DFT results

DFT (PBEsol) run on Ge3Si3N8 (#174), neutral V_N center (next to 2 Ge and 1 Si), 28-atom supercell, referenced to the pure elements (remark: doubtful) finished: energy of formation = 3.35 eV
DFT (r2SCAN) run on ZnK4PAs (#160), neutral V_Zn center, 28-atom supercell, referenced to the pure elements finished: energy of formation = 1.93 eV
DFT (PBEsol) run on SnGeC2, neutral V_C center (next to 2 Ge and 1 Sn) in a sheet, 32-atom supercell, referenced to the pure elements finished: energy of formation = 0.29 eV
DFT (PBE) run on Sn2GeSi5 (#160), neutral Sn_Ge center, 32-atom supercell, referenced to the pure elements (remark: doubtful: it includes the strain energy of another functional's geometry) finished: energy of formation = 0.52 eV
DFT (PBE) run on Mo3WN4 (#187), neutral H_i center, 32-atom supercell, referenced to the pure elements finished: energy of formation = 1.71 eV
DFT (LDA) run on W2Si3Ge (#38), neutral Si_W center (next to 2 Ge and 8 Si), 36-atom supercell, referenced to the pure elements (remark: doubtful: it includes the strain energy of another functional's geometry) finished: energy of formation = 4.44 eV
DFT (PBE) run on MoWO6 (#6), neutral V_O center (site 6 of 6), 32-atom supercell, referenced to the pure elements (remark: doubtful: it includes the strain energy of another functional's geometry) finished: energy of formation = 3.26 eV
SevenNet-0 (machine-learned potential) run on AlScN2 (#33), neutral V_N center (site 1 of 2), 32-atom supercell, referenced to the pure elements finished: energy of formation = 4.46 eV